Simulation summary

We ran r2SCAN+D3(BJ) on the gold bromide AuBr3 (space group P-1, No. 2) (remark: without LO-TO splitting) and found that its maximum zone-center phonon frequency (no LO-TO splitting) is 251 cm-1.
When PbSb2SnO6 (space group R3, No. 146) is calculated with r²SCAN, the formation energy per atom is -1.37 eV atom⁻¹.
We ran MACE-MPA-0+D3(BJ) (machine-learned potential) on Sr2InO3Cl (space group P4/nmm, No. 129) and found that its lowest zone-center optical phonon frequency (negative if imaginary) is -73.88 cm-1.
We ran HISS on Mg4GeSe3S2 (space group Cm, No. 8) and found that its calculated electronic band gap is 1.68 eV.